Simulation summary

V2NbNi (P4/mmm) was studied in MACE-MPA-0 (machine-learned potential), where its lowest optical phonon frequency at Γ (imaginary shown as negative) equals 121.2 cm^-1. Within DFT-PBEsol, trigonal In₂ScN₃ (No. 164) is found to have a bulk modulus of 191 GPa. VTiWSi6 (P2) was studied in optB88-vdW, where its DOS within ~0.2 eV of EF equals 0.400 states/eV per atom. monoclinic PbMgCs₂Se₂S₂ (No. 5) was studied in DFT-PBEsol (remark: doubtful), where its static dielectric constant equals 9.1. orthorhombic MgCd₂SeTe₂ (No. 44) was studied in PET-OMAD-S (machine-learned potential), where its bulk modulus equals 42 GPa. Within HSE06+D3(BJ), VS2 (R-3m) is found to have an average volume per atom of 17.1 Å^3/atom. Within rev-vdW-DF2, rhombohedral Sn₄Se₇S (No. 160) is found to have a formation energy of -0.37 eV per atom. rhombohedral Pb₅SSe₃Te (No. 160) was studied in PBE0-1/3, where its calculated lowest direct band-gap energy E_dir equals 1.716 eV.